First-principles data

cleavage of the Ge–Si bond by aqueous F⁻ in the Ge(GeH3)(SiH3)(OH)-SiH3 cluster model of SiGe, extra explicit H2O: 3, etchant: 1 mol/L, pathway: direct, no adduct
functional: ωB97M-V/SMD//B3LYP-D4
remark: this method missed its lab check; no saddle was found, so a constrained structure stands in for it
electronic energy of the first transition state relative to the separated reactants (Ge-F forms and Ge-Si breaks): 77.5 kJ/mol

MoSi2(10-11) surface reaction SiBr3I* → SiBr2I* + Br* (hexagonal crystal structure, Si-terminated slab)
functional: harmonic transition-state theory on r2SCAN+rVV10//rev-vdW-DF2
remark: the same calculation in rev-vdW-DF2 missed its lab check on barriers; the surface itself rearranges
log10 k_f(200 °C) in s⁻¹: 6.5
log10 k_f(300 °C) in s⁻¹: 7.6
log10 k_f(400 °C) in s⁻¹: 8.4
log10 of the reverse rate coefficient in s⁻¹ per surface site at 300 °C, for unit coverages of the reacting species: -5.3
log10 of the reactive sticking probability at 300 °C: -4.7